First-principles data

gaseous Fe(Me-amd)2, Me-amd: N,N'-dimethylacetamidinato; r²SCAN-D4//PBE0-D3(BJ) (remark: a ground state's spin is unsure); energy of the triplet relative to the quintet: 1.5 kJ/mol; energy of the broken-symmetry singlet relative to the quintet: 36.0 kJ/mol
gaseous ReBr3; r²SCAN-D4//PBE0-D3(BJ); energy of the triplet relative to the quintet: 33.1 kJ/mol; energy of the broken-symmetry singlet relative to the quintet: 49.1 kJ/mol
gaseous Fe(triaz)2, triaz: 1,3-diisopropyltriazenido; r²SCAN-D4//PBE0-D3(BJ); energy of the triplet relative to the quintet: 19.6 kJ/mol
gaseous Fe(acac)2, acac: acetylacetonato; ωB97M-V//PBE0-D3(BJ); energy of the triplet relative to the quintet: 50.8 kJ/mol
gaseous WBr2; ωB97M-V//PBE0-D3(BJ) (remark: a ground state's spin is unsure); energy of the triplet relative to the quintet: 19.4 kJ/mol; energy of the broken-symmetry singlet relative to the quintet: 53.6 kJ/mol
gaseous Fe(dmae)2, dmae: 2-dimethylaminoethoxo; ωB97M-V//PBE0-D3(BJ) (remark: a ground state's spin is unsure); energy of the triplet relative to the quintet: 13.0 kJ/mol; energy of the broken-symmetry singlet relative to the quintet: 64.7 kJ/mol